Simulation summary

orthorhombic Ti₂GeSi₃ [#38] by MACE-MPA-0 (machine-learned potential) => formation energy -0.35 eV/atom
trigonal Ge₂Ga₂Te₅ [#164] by r2SCAN+rVV10 => formation energy -0.13 eV/atom
orthorhombic NaLiCu₂S₂ [#71] by MACE-MPA-0 (machine-learned potential) => formation energy -0.66 eV/atom
tetragonal TaVO₄ [#109] by PBEsol => formation energy -2.70 eV/atom
monoclinic CoCuAl₅ [#8] by BLYP (remark: doubtful: it includes the strain energy of another functional's geometry) => formation energy -0.21 eV/atom
hexagonal ThPd₂H₂ [#191] by PBEsol => formation energy -0.57 eV/atom
L12 ZrRh₃ [#221] by PBEsol => formation energy -0.70 eV/atom
rhombohedral Zn₂InGa₃O₈ [#166] by r2SCAN => formation energy -1.95 eV/atom